Task: estimate the PBEsol result for FeNi2Cu (P4/mmm).
Answer: longitudinal speed of sound in a polycrystal 5.872 km/s, transverse speed of sound in a polycrystal 3.085 km/s and elastic Debye temperature 465.2 K

Task: estimate the PBEsol result for ScMgAl (Imma).
Answer: longitudinal speed of sound in a polycrystal 6.932 km/s, transverse speed of sound in a polycrystal 4.146 km/s and elastic Debye temperature 503.1 K

Task: estimate the PET-OMAD-S (machine-learned potential) result for Y3Al (Pm-3m).
Answer: longitudinal speed of sound in a polycrystal 4.583 km/s, transverse speed of sound in a polycrystal 2.812 km/s and elastic Debye temperature 311.2 K

Task: estimate the PET-OMAD-S (machine-learned potential) result for ordered In0.25Al0.25Ga0.5As0.5Sb0.5 (Pm).
Answer: longitudinal speed of sound in a polycrystal 4.159 km/s, transverse speed of sound in a polycrystal 2.284 km/s and elastic Debye temperature 252.7 K

Task: estimate the MACE-MPA-0 (machine-learned potential) result for LiTiPtTl (F-43m).
Answer: longitudinal speed of sound in a polycrystal 4.230 km/s, transverse speed of sound in a polycrystal 2.084 km/s and elastic Debye temperature 274.2 K

Q: What does HSE06 give for ordered Ba0.25Sr0.75Mg (Im-3m)?
A: The longitudinal speed of sound in a polycrystal is 3.713 km/s, the transverse speed of sound in a polycrystal is 2.258 km/s and the elastic Debye temperature is 219.8 K.

Task: estimate the PBEsol+D3(BJ)-ATM result for BaSr2CaTe4 (Cmmm).
Answer: longitudinal speed of sound in a polycrystal 3.688 km/s, transverse speed of sound in a polycrystal 2.110 km/s and elastic Debye temperature 214.2 K

Q: What does SevenNet-0 (machine-learned potential) give for CaMgIn2 (Fm-3m)?
A: The longitudinal speed of sound in a polycrystal is 2.974 km/s, the transverse speed of sound in a polycrystal is 0.988 km/s and the elastic Debye temperature is 112.9 K.

Task: estimate the PBEsol result for Pd3Pt5In4 (P-1).
Answer: longitudinal speed of sound in a polycrystal 4.215 km/s, transverse speed of sound in a polycrystal 2.005 km/s and elastic Debye temperature 264.9 K

Q: What does EAM (force field) give for Pd3Cu (Pm-3m)?
A: The longitudinal speed of sound in a polycrystal is 4.662 km/s, the transverse speed of sound in a polycrystal is 2.120 km/s and the elastic Debye temperature is 294.5 K.

Task: estimate the PBEsol result for Ni4CuAgAl2 (Cmmm).
Answer: longitudinal speed of sound in a polycrystal 5.793 km/s, transverse speed of sound in a polycrystal 2.908 km/s and elastic Debye temperature 425.0 K

Task: estimate the PBEsol result for Ca5As7P (Cm).
Answer: longitudinal speed of sound in a polycrystal 4.815 km/s, transverse speed of sound in a polycrystal 2.859 km/s and elastic Debye temperature 325.7 K